First-principles data

1. InGa6Sb7 (R3m): HSE06 hybrid DFT calculated widest gap near the Fermi level 0.431 eV, calculated gap between filled and empty levels 0.431 eV
2. Y2CuGe6 (Amm2): PET-OMAD-S (machine-learned potential) formation energy -0.5 eV per atom
3. MgY4Rh5 (P4/mmm), Hf substituting for Y (14-fold site), 1 in 16: r2SCAN+SOC (remark: doubtful: it includes the strain energy of another functional's geometry) substitution energy -0.3 eV
4. MnIr5Sn6 (P-31m), middle pair: DFT-LDA (remark: doubtful: it includes the strain energy of another functional's geometry) interaction energy of the pair (negative for attraction) -0.387 eV
5. ordered Mg0.125Zn0.875O (C2), Va_O^{×} (site 2 of 4), 32-atom cell: DD-PBE0 calculated widest gap near the Fermi level 3.438 eV, calculated gap between filled and empty levels 3.438 eV
6. InCr4NiSe8 (F-43m): HSE06 hybrid DFT (remark: doubtful) largest spin moment on one atom 3.132 μB
7. Ba2CoN2, (001)-oriented film, about 13 Å thick (on the ordered crystal's own axes), with O for the outermost N: GGA-PBEsol magnetic moment 0.4 μB per atom
8. Ge6Si5C (Pm), Bi_Ge (site 2 of 6), 1 in 12: r2SCAN+SOC density of states within about 0.4 eV of the Fermi level 0.123 states/eV per atom
9. chalcopyrite ZnGeP2 (I-42d), Ir_Ge, 1 in 8: MACE-MPA-0 (machine-learned potential) substitution energy 0.1 eV
10. Ba3Ti2MnO9 (P-3m1): PBEsol+DMFT largest lasting moment of a d shell in the paramagnet 2.966 μB, largest instantaneous moment of a d shell 3.173 μB
11. TiCoPdGa (F-43m), Ni_Co, 1 in 8: r2SCAN meta-GGA lattice constant a 6.050 Å, mean distance from the doped site to its 8 nearest neighbours 2.608 Å, change in volume per atom -0.122 %
12. NbV4Pt5 (P4/mmm), Au_Pt (site 3 of 3), 20% Au: HISS density of states within about 0.4 eV of the Fermi level 0.452 states/eV per atom
13. AuSnSb2 (Cmmm), (100) facet, 8.8 Å film: GGA-PBEsol (remark: doubtful) density of states within about 0.2 eV of the Fermi level 0.765 states/eV per atom
14. MgSc2SnO6 (P-3m1), (10-10) facet, 8.7 Å film: mBEEF calculated smallest direct gap 2.078 eV
15. epsilon-FeSi (P213), Ir substituting for Fe, 1 in 16: r2SCAN meta-GGA (remark: doubtful: the cells may be in different spin or electronic states, so their differences needn't come from the stated change) substitution energy -0.8 eV
16. Ca5Pb3 (P6_3/mcm), (10-11) facet, 5.2 Å film: GGA-PBEsol density of states within about 0.2 eV of the Fermi level 0.411 states/eV per atom
17. CmAs, (001)-oriented film, about 12 Å thick, with Sn for the outermost Cm: HSE06 hybrid DFT work function 5.2 eV
18. MgY6Ru5 (Immm), (001) surface, 7.2 Å film: GGA-PBEsol work function 3.7 eV
19. Sr2Pd6CuAg3 (P-6m2): r2SCAN meta-GGA density 8.666 g/cm³, mean distance to the nearest neighbour 2.754 Å, lattice constant a 5.515 Å, lattice constant c 8.735 Å, mean distance from Cu to its 6 nearest neighbours 2.645 Å, mean distance from Ag to its 6 nearest neighbours 2.722 Å
20. WPd9Zn2 (P4/mmm), Pt_Pd (site 2 of 4), 1 in 36: PET-OMat-S (machine-learned potential) substitution energy 0.0 eV
21. Cu2Al3 (P-3m1), Ir_Cu, 1 in 12: optB88-vdW (remark: doubtful: it includes the strain energy of another functional's geometry) substitution energy -2.5 eV
22. Fe3Pt2, (001)-oriented film, about 9 Å thick ({100} on the underlying cubic axes), with Ru for the outermost Fe: DFT-LDA density of states within about 0.2 eV of the Fermi level 1.492 states/eV per atom, spin polarisation near the Fermi level -11.01 %, largest spin moment on one atom 2.856 μB
23. La2ScTe2S2 (I4/mmm), (100) facet, 7.2 Å film: MACE-MPA-0 (machine-learned potential) surface energy 0.5 J/m²
24. Y3NiAl3Ge2 (P31m), Va_Y^{×}, 27-atom cell, from the pure elements: GGA-PBEsol formation energy 3.2 eV